First-principles data

the reaction Ir(CH2CHCH2)(CO)* → Ir(CO)* + CH2CHCH2* on Ir(111)
functional: rev-vdW-DF2
remark: this method puts whole depositions too far uphill
reaction energy (each species adsorbed separately): 0.28 eV

clean Mo(110), reaction Mo(MeCp)(CO)2(NO) → Mo(MeCp)(CO)2(NO)* (between the inhibitors; Mo(MeCp)(CO)2(NO) = dicarbonyl(methylcyclopentadienyl)(nitrosyl)molybdenum) at a full inhibitor layer of butanethiol (bound by BuSH → C4H9S* + ½ H2; 5.9 per nm²), less one molecule per cell,, 1.54 nm² supercell
functional: rev-vdW-DF2//r2SCAN+rVV10
remark: not checked against measurements; other bonds change too; the inhibitors move aside, over an unknown barrier
reaction energy (from the separated reactants to the adsorbed products): -1.50 eV

the reaction Co(PF3)4* → Co(PF3)3* + PF3* on Al/Co-terminated CoAl(110)
functional: r2SCAN+rVV10//rev-vdW-DF2
remark: this method puts whole depositions too far uphill; the slab's lower magnetic state isn't used
reaction energy (each species adsorbed separately): -1.43 eV

reaction Ru(C6H6)* + O* → Ru(cyclo[CCHCHCHCHCH])* + OH* on Ru(10-15)
functional: optB88-vdW//rev-vdW-DF2
remark: this method puts whole depositions too far uphill
reaction energy (each species adsorbed separately): 0.49 eV

elementary step Rh(C₂H₄)F₅* + * → RhF₅* + C₂H₄* on Rh(111)
functional: RPBE//rev-vdW-DF2
remark: this method puts whole depositions too far uphill
reaction energy (each species adsorbed separately): 0.09 eV

the reaction SiHBr2* → SiBr2* + H* on Si-terminated hexagonal MoSi2(10-11)
functional: r2SCAN+rVV10//rev-vdW-DF2
remark: not checked against measurements; the surface itself rearranges
reaction energy (each species adsorbed separately): -0.69 eV

H-terminated Ge(001)-(2×1) under +1.5% in-plane strain, reaction H* + H* → H2(g) (recombinative desorption) with one atom from each of two neighbouring top atoms that aren't dimerised (GeH-H and GeH-H), 2.64 nm² surface cell
functional: r2SCAN+rVV10
remark: not checked against measurements
reaction energy (to the separated products): -0.01 eV
reaction energy (to the adsorbed products, before desorption): -0.02 eV
desorption energy of the gaseous product: 0.01 eV

clean W(110), reaction thiophene → C4H3S* + H* (by C-H scission), 1.13 nm² supercell
functional: optB88-vdW//r2SCAN+rVV10
remark: not checked against measurements
reaction energy (from the separated reactants to the adsorbed products): -2.64 eV

bare Si(001)-2×1 surface, reaction SbH3(g) → SbH2* + H* (dissociative adsorption) at neighbouring atoms of two dimers in one row (bare Si and bare Si), 2.36 nm² surface cell
functional: r2SCAN+rVV10
remark: not checked against measurements; a state with two lone dangling bonds may have a lower, spin-polarized form
reaction energy (from the separated reactants to the product): -2.53 eV

reaction Mo(C6H6)2* → Mo(cyclo[CCHCHCHCHCH])(C6H6)* + H* on Mo/N-terminated β-Mo2N(001)
functional: RPBE//rev-vdW-DF2
remark: this method puts whole depositions too far uphill
reaction energy (each species adsorbed separately): -1.77 eV

dried amorphous SiO₂ surface exposing strained Si sites (free OH density 1.4 nm⁻²), reaction SiH3Me → SiCH5* + H* (SiH3Me = methylsilane), 1.45 nm² supercell
functional: HSE06-D3(BJ)//r2SCAN+rVV10
remark: not checked against measurements; one patch of a glass that a learned potential made; the slab has a lower form
reaction energy (from the separated reactants to the adsorbed products): -1.59 eV

hydroxylated m-ZrO₂(-111) with 4.5 bridging OH/nm², reaction O-H* + Ru(EtCp)2 → O-Ru(EtCp)* + EtCpH (Ru(EtCp)2 = bis(ethylcyclopentadienyl)ruthenium) at a full inhibitor layer of aniline (bound by aniline + OH* → C6H6N* + H2O; 2.3 per nm²), 1.33 nm² supercell
functional: rev-vdW-DF2//r2SCAN+rVV10
remark: not checked against measurements
reaction energy (from the separated reactants to the separated products): 1.42 eV